Q: What does r2SCAN give for BAs (F-43m) with Ge on 3.12% of the As sites (1.1×10²¹ cm⁻³) (periodic array of neutral dopants, at the undoped r2SCAN lattice, site symmetry -43m) (remark: not checked against measurements)?
A: The average Ge nearest-neighbor distance is 2.077 Å, the Ge displacement from the substitutional site is 0.00 Å and the mean NN distance d<sub>NN</sub> of the replaced atom (undoped host) is 2.072 Å.